DFT results

When Ni1 Re1 S4 (space group Cmmm, no. 65) is calculated with PET-OMat-S (machine-learned potential), the lowest optical phonon at the zone centre (negative if imaginary) is -81.41 cm⁻¹.
When Co2 Lu1 Ni1 (space group P4/mmm, no. 123) is calculated with PET-OMat-S (machine-learned potential), the lowest optical phonon at the zone centre (negative if imaginary) is 76.06 cm⁻¹.
We ran CAM-B3LYP on Ca1 O4 Sc2 (space group Fd-3m, no. 227) and found that its lowest optical phonon at the zone centre (negative if imaginary) is 167.0 cm⁻¹.
We ran r²SCAN on K2 La1 Nb5 O15 (space group P4/mbm, no. 127) (-2.4% biaxial strain in the (001) plane) and found that its lowest optical phonon at the zone centre (negative if imaginary) is -251.4 cm⁻¹, its mean electronic relative permittivity is 5.421, its long-wavelength refractive index (mean over directions) is 2.328 and its birefringence (extraordinary less ordinary index) is 0.070.
When a sheet of HfS2 is calculated with LDA, the lowest optical phonon at the zone centre (negative if imaginary) is 154.0 cm⁻¹.
We ran MACE-MPA-0 (machine-learned potential) on Au1 In1 Ni2 Sn4 (space group P-3m1, no. 164) and found that its lowest optical phonon at the zone centre (negative if imaginary) is 48.88 cm⁻¹.
We ran PET-OMat-S (machine-learned potential) on In1 Ni3 Sn2 (space group Cmcm, no. 63) and found that its lowest optical phonon at the zone centre (negative if imaginary) is 87.80 cm⁻¹.
When octafluoronaphthalene (C10F8) (at 1 GPa) is calculated with r2SCAN+D3(BJ), the lowest optical phonon at the zone centre (negative if imaginary) is 37.93 cm⁻¹.
We ran EAM (force field) on Ag6 Cu1 (space group R-3, no. 148) and found that its lowest optical phonon at the zone centre (negative if imaginary) is 91.63 cm⁻¹.
When Zr4HfAlN6 (space group C2/m) is calculated with PET-OMat-S (machine-learned potential), the lowest optical phonon at the zone centre (negative if imaginary) is 123.1 cm⁻¹.
We ran PET-OMAD-S (machine-learned potential) on Cu4 Hf1 Mg1 (space group F-43m, no. 216) and found that its lowest optical phonon at the zone centre (negative if imaginary) is 105.5 cm⁻¹.
We ran HSE06 on O9 Sr1 Ta7 (space group P4/mmm, no. 123) and found that its lowest optical phonon at the zone centre (negative if imaginary) is 40.20 cm⁻¹.
We ran r²SCAN on K2ZrF6 (space group P-62m) and found that its lowest optical phonon at the zone centre (negative if imaginary) is 87.87 cm⁻¹.
We ran SevenNet-l3i5 (machine-learned potential) on Ba2 Cl2 O2 Zn1 (space group C2/m, no. 12) and found that its lowest optical phonon at the zone centre (negative if imaginary) is 58.73 cm⁻¹.
We ran MACE-MPA-0 (machine-learned potential) on C2 Mg1 Ni1 O6 (space group R-3, no. 148) and found that its lowest optical phonon at the zone centre (negative if imaginary) is 208.8 cm⁻¹.
We ran GGA-PBEsol on Bi1 Ca1 P1 Sr2 (space group P4/mmm, no. 123) and found that its lowest optical phonon at the zone centre (negative if imaginary) is -32.62 cm⁻¹.
We ran MACE-MPA-0+D3(BJ) (machine-learned potential) on Ir1 Na1 S2 (space group P-3m1, no. 164) and found that its lowest optical phonon at the zone centre (negative if imaginary) is 117.0 cm⁻¹.
When I2 O2 Sr2 Zn1 (space group C2/m, no. 12) is calculated with MACE-MPA-0 (machine-learned potential), the lowest optical phonon at the zone centre (negative if imaginary) is 52.30 cm⁻¹.
We ran HSE06+D3(BJ) on C10H8Br2Fe (space group P21, no. 4) and found that its lowest optical phonon at the zone centre (negative if imaginary) is 25.34 cm⁻¹.
When FeNi5 (space group P4/mmm) is calculated with GGA-PBEsol, the lowest optical phonon at the zone centre (negative if imaginary) is 115.8 cm⁻¹.
We ran SevenNet-l3i5 (machine-learned potential) on C1 Mn3 P1 (space group Cmcm, no. 63) (remark: doubtful: it relaxed to a cell whose proportions differ from the given one's by over 8%) and found that its lowest optical phonon at the zone centre (negative if imaginary) is 92.50 cm⁻¹.
We ran MACE-MPA-0 (machine-learned potential) on Al1 Mg2 Si2 (space group Immm, no. 71) and found that its lowest optical phonon at the zone centre (negative if imaginary) is 119.4 cm⁻¹.
When Mn1 Pd3 Zr4 (space group P4/mmm, no. 123) is calculated with PET-OMat-S (machine-learned potential), the lowest optical phonon at the zone centre (negative if imaginary) is 41.14 cm⁻¹.
When Be2 Mg2 S7 Zn3 (space group Cm, no. 8) is calculated with MACE-MPA-0 (machine-learned potential), the lowest optical phonon at the zone centre (negative if imaginary) is 52.93 cm⁻¹.
When MgPb3S2Se2 (space group R3m) is calculated with PET-MAD-S 1.6 (machine-learned potential), the lowest optical phonon at the zone centre (negative if imaginary) is 36.66 cm⁻¹.
We ran GGA-PBEsol on LaRhAl4Si2 (space group P4/mmm) and found that its lowest optical phonon at the zone centre (negative if imaginary) is 97.76 cm⁻¹.
When Ir2 Si1 (space group Fm-3m, no. 225) is calculated with vdW-DF-cx, the lowest optical phonon at the zone centre (negative if imaginary) is 164.3 cm⁻¹.
We ran HSE12 on Hf2OsIn (space group P4/mmm) and found that its lowest optical phonon at the zone centre (negative if imaginary) is 62.24 cm⁻¹.
When Hg6 Te7 Zn1 (space group R3m, no. 160) is calculated with PET-OMAD-S (machine-learned potential), the lowest optical phonon at the zone centre (negative if imaginary) is 10.57 cm⁻¹.
When Fe2 Si2 Th1 (space group I4/mmm, no. 139) (-3.6% uniaxial strain along [100], other dimensions held) is calculated with r²SCAN, the lowest optical phonon at the zone centre (negative if imaginary) is 139.6 cm⁻¹.
We ran GGA-PBEsol on Ac1 Bi2 Li2 Na1 (space group P-3m1, no. 164) and found that its lowest optical phonon at the zone centre (negative if imaginary) is 64.13 cm⁻¹.
We ran PET-OMAD-S+D3(BJ) (machine-learned potential) on C1 F4 (space group C2/c, no. 15) (at 8 GPa) and found that its lowest optical phonon at the zone centre (negative if imaginary) is 88.42 cm⁻¹.